At the LAK on r²SCAN geometries level, an O atom (bonded to 1 In, 1 Ga and 1 Zn; to 1 In, 1 Ga and 2 Zn without the defect; 2.60 Å from the defect) at an O vacancy holding two H (charge +2; as one H on metal and a hydroxyl; the missing O was bonded to 1 In, 1 Ga and 1 Zn; nearest metals Zn at 1.9 Å, Ga at 2.0 Å, In at 2.5 Å, Ga at 2.7 Å and Ga at 3.1 Å) in amorphous InGaZnO4 (remark: such values missed their lab check; a learned potential made the glass) shows a quadrupole coupling C_Q of ¹⁷O of 5.04 MHz.
According to r²SCAN ΔSCF on r²SCAN+rVV10 geometries, a Cl atom (in Cl3Hf; bonded to Hf) of the adsorbed product of the step HfCl4 → HfCl3* + Cl* on O-covered Mo(110) (0.50 ML, threefold sites, 2×1) (coverage 0.89 per nm²) (remark: its lab check passed, but had no case like this; the product may have lower forms) has a core-level Cl 2p3/2 binding energy (from the Fermi level, calibrated to one measured line) of 199.01 eV.
According to CCSD(T)//ωB97X-D3(BJ), the dissociation of TeO$_2$Cl into TeO$_2$ and Cl in the gas phase (remark: not checked against measurements) has a bond dissociation energy at 0 K of 0.95 eV.
According to RPBE//rev-vdW-DF2, the decomposition Ti(CH$_3$)Cl$_3$* → Ti(CH$_3$)Cl$_2$* + Cl* over Al-terminated γ-TiAl(110) has an activation barrier from the adsorbed reactant of 0.42 eV and an energy of the transition state relative to the gas-phase reactant of -0.71 eV.
According to r²SCAN+rVV10, H2O adsorbed on a full inhibitor layer of ethanol (bound by EtOH + OH* → C2H5O* + H2O; 5.9 per nm²) on amorphous HfO$_2$ with 6.7 OH/nm² (1.19 nm² cell) (remark: this method missed its lab check on layers' densities and losses; one patch of a glass that a learned potential made; the reference surface relaxed to a lower form) has a molecular adsorption energy (negative if bound) of -1.13 eV.
According to r²SCAN, an H atom (of a hydroxyl; nearest O at 0.989 and 1.71 Å; its O has In at 2.14 Å (which has 6 O), In at 2.19 Å (6 O), In at 2.39 Å (6 O)) at an O vacancy holding two H (charge +2; as one H on metal and a hydroxyl; the missing O was bonded to 4 In; nearest metals In at 2.0 Å, In at 2.1 Å, In at 2.4 Å, In at 2.6 Å and In at 3.5 Å) in amorphous In-Zn-O with In:Zn = 1:1 (remark: such values missed their lab check, which had only other elements; a learned potential made the glass) has a quadrupole coupling C_Q of ²H of 0.219 MHz and a field-gradient asymmetry η of 0.03.
According to rev-vdW-DF2//r²SCAN+rVV10, the reaction AcOH → C2H3O2* + H* (by C-H scission; AcOH = acetic acid) on bare (0001) face of ruthenium (1.01 nm² cell) (remark: not checked against measurements) has a reaction energy (from the separated reactants to the adsorbed products, with the surface annealed) of -1.28 eV.
At the PBEsol level, the band of the skeletal bend at Al bonded to six O (mixed with the antisymmetric Al-O stretch of O bonded to two Al and Hf; skeletal bend at Hf bonded to six O; one mode per cell) at the reacting site after the step O-H* + Hf(OMe)4 → O-Hf(OMe)3* + MeOH on hydroxylated α-Al$_2$O$_3$(0001) slab bearing 15.3 bridging OH per square nanometer of surface (1.4 nm² cell) (remark: such values missed their lab check in r2SCAN+rVV10; the product may have lower forms; less sure, as it couples to atoms that were held) shows a harmonic wavenumber of 618 cm-1.
At the HSE06 on r²SCAN geometries level, an In atom (neighbours O at 2.07, 2.12, 2.13, 2.15 and 2.21 Å; nearest metal Ga at 3.16 Å; 6.45 Å from the defect) at an O vacancy holding one H (charge 0; as H on metal; the missing O was bonded to 1 In, 1 Ga and 1 Zn; nearest metals Ga at 1.8 Å, Zn at 1.9 Å, In at 2.7 Å, Zn at 3.0 Å and Zn at 3.3 Å) in non-crystalline In–Ga–Zn oxide with [In]:[Ga]:[Zn] = 2:1:2 (remark: not checked against measurements; a learned potential made the glass; it may ionize in a larger cell; this method's Ga and In couplings were 30 to 70% too small in two measured radicals; the isotropic part lacks core polarization; this form is never the stable one in HSE06) shows an isotropic ¹¹⁵In hyperfine coupling of 141 MHz, a principal ¹¹⁵In hyperfine value (smallest in size) of 137 MHz, a principal ¹¹⁵In hyperfine value (middle in size) of 137 MHz and a principal ¹¹⁵In hyperfine value (largest in size) of 151 MHz.
At the ωB97M-V//r²SCAN+rVV10 level, AlCl3 on AlN(10-10) with every top Al capped by one OH and every top N capped by one H (coverage 1.08 per nm², intact) (remark: not checked against measurements; counts from the monomer, though the vapour can be largely dimers; the surface is metastable, as it has a lower form; a bond of the surface opens) shows an adsorption energy (negative if bound) of -2.20 eV.
At the rev-vdW-DF2 level, O substituting for one Al atom at a depth of 2.9 Å in Al-terminated NiAl(100) (O relaxes off the site) (remark: run without spin, though it may be magnetic; metastable, as a structure with a displaced host atom lies lower) shows a height of O above the clean surface's top atoms of -2.48 Å, a displacement of O from the lattice site of 1.57 Å, a distance from O to the nearest Al of 1.87 Å, a distance from O to the nearest Ni of 2.07 Å, a Bader charge of O of -1.59 e and a largest displacement of a host atom of 1.13 Å.
At the harmonic transition-state theory on r²SCAN+rVV10//rev-vdW-DF2 level, the elementary step acac* + HCOOH* -> Hacac* + HCOO* on the Ir(111) surface (Hacac: acetylacetone (enol), acac: acetylacetonate) (remark: the same calculation in rev-vdW-DF2 missed its lab check on barriers) shows a log10 of the forward rate constant in s⁻¹ (200 °C, per site at unit coverages) of 12.3, a log10 of the forward rate constant in s⁻¹ (300 °C, per site at unit coverages) of 12.3, a log10 of the forward rate constant in s⁻¹ (400 °C, per site at unit coverages) of 12.3 and a log10 of the backward rate constant in s⁻¹ (300 °C, per site at unit coverages) of 7.6.
At the PBEsol level, polar orthorhombic (Pca21) ZrO2 with Ge on 6.25% of the cation sites ((111) film at -1% biaxial strain, one quasi-random Zr30Ge2O64 cell, lowest unconstrained path found for polarization reversal in 32 formula units) (remark: not checked against measurements; the path passes a structure below both polar states) shows a switching barrier of 2.5 meV per formula unit.
At the PBE0-D3(BJ)//ωB97X-D3(BJ) level, the gas-phase ion-pair formation e⁻ + SiH2(NMe2) → SiH2⁻ + NMe2⁺ + e⁻ (remark: not checked against measurements; a ground state's spin is unsure; the ion is taken intact, though it has a lower isomer) shows a thermochemical threshold energy at 0 K of 10.52 eV.
At the LDA level, rutile TiO2 with 3 Sc for Ti and 1 interstitial Sc in 16 formula units (lowest arrangement found, stress-free, space group P1, the ideal rutile cell's axes a ≤ b) (remark: not checked against measurements; the rutile cell can't hold a distortion that may lower it) shows a lattice constant a of 4.643 Å, a lattice constant b of 4.754 Å, a lattice constant c of 2.948 Å, a volume per formula unit of 32.51 Å³ and a largest deviation of a cell angle from 90° of 2.4 degrees.
According to B2GP-PLYP-D3(BJ)//ωB97X-D3(BJ), gaseous SiPh(OMe) (name: methoxo(phenyl)silicon) (remark: not checked against measurements) has a vertical ionization energy of 8.09 eV, an adiabatic ionization energy of 7.58 eV, a vertical electron affinity of 0.28 eV, an adiabatic electron affinity of 0.45 eV and an anion vertical detachment energy of 0.55 eV.
According to transition-state theory on HSE06-D3(BJ)//r²SCAN+rVV10, RuO4 adsorbed on a full inhibitor layer of 1,2,4-triazole (bound by triazole + OH* → C2H2N3* + H2O; 3.4 per nm²), less one molecule per cell, on amorphous SiO$_2$ with 4.1 OH/nm² (1.45 nm² cell, gas at 10 Pa) (remark: not checked against measurements; one patch of a glass that a learned potential made; the slab has a lower form; with estimated vibrations) has a log10 of the equilibrium fractional coverage by the intact molecule, ignoring reactions (250 °C) of -7.0.
At the harmonic transition-state theory on optB88-vdW//rev-vdW-DF2 level, the reaction of adsorbed H$_2$O with adsorbed Cl to form adsorbed HCl and adsorbed OH on the Si-terminated (112) surface of MoSi$_2$ in the tetragonal structure (remark: the same calculation in rev-vdW-DF2 missed its lab check on barriers; a lower minimum lies just before the saddle) shows a log10 of the forward rate constant in s⁻¹ (200 °C, per site at unit coverages) of 10.5, a log10 of the forward rate constant in s⁻¹ (300 °C, per site at unit coverages) of 10.7 and a log10 of the forward rate constant in s⁻¹ (400 °C, per site at unit coverages) of 10.8.
According to HISS, near-interfacial oxygen vacancy in the Si$_4$O$_5$N$_2$/Si(001) system (0.3 Å into the amorphous Si4O5N2 from interface 1, total charge 0, reaction: Si-Si + H2O → Si-OH + H-Si) (remark: one path at one site in one model; an end point may not be fully relaxed; more than one step, with one saddle converged; not checked against measurements) has an energy of the transition state relative to the neutral site alone and H2O in the gas of 1.84 eV.
According to r²SCAN, In on Be's site in wurtzite BeO (P63mc) (charge -1) has a displacement of In from the lattice site of 0.12 Å.
At the r²SCAN+rVV10 level, a T-phase (P42/nmc) Hf$_{0.5}$Zr$_{0.5}$O$_2$ (100) film with 8 layers of metal ions and vacuum on both sides (indexed on a 3.6 × 3.6 × 5.2 Å cell, Hf and Zr in alternate planes, with 3 × (O replaced by NH) on each face per 37 Å² cell) (remark: not checked against measurements; it may have no barrier to the lower form; only metastable) shows a change from the bulk in the spacing between cation layers 1 and 2 (counted from the surface, mean of both faces) of -14.9 %, a change from the bulk in the spacing between cation layers 2 and 3 (counted from the surface, mean of both faces) of 5.2 %, a change from the bulk in the spacing between cation layers 3 and 4 (counted from the surface, mean of both faces) of 0.4 % and a change from the bulk in the spacing between cation layers 4 and 5 (counted from the surface, mean of both faces) of -0.3 %.
At the r²SCAN+rVV10 level, H$_2$O on Si(100)-(2×1) with each dimer atom capped by a single Cl (coverage 0.85 per nm², intact) shows a net Bader charge on the adsorbate of -0.02 e and a vacuum level shift on adsorption of -0.22 eV.
At the r²SCAN level, substitutional Al on the Ti site in amorphous Ru$_{50}$Ti$_{50}$ (mean over sites) (remark: a learned potential made the glass) shows a Bader charge of Al of 1.60 e, a Bader volume of Al of 7.3 Å³, a magnetic moment of Al of 0.0 μB and a distance from Al to its nearest atom of 2.53 Å.
At the transition-state theory on r²SCAN+rVV10 with PBEsol's prefactor level, Rh adatom (single) on Rh(111), top layer Rh_3Ir in composition (remark: not checked against measurements; the program warned about an electronic state; the slab's magnetism may be an artefact; the added element's arrangement is assumed) shows a rate per path of hopping in the easiest direction (25 °C) of 570000 s⁻¹, a rate per path of hopping in the easiest direction (100 °C) of 1.2e+07 s⁻¹, a rate per path of hopping in the easiest direction (250 °C) of 4e+08 s⁻¹ and a rate per path of hopping in the easiest direction (400 °C) of 2.8e+09 s⁻¹.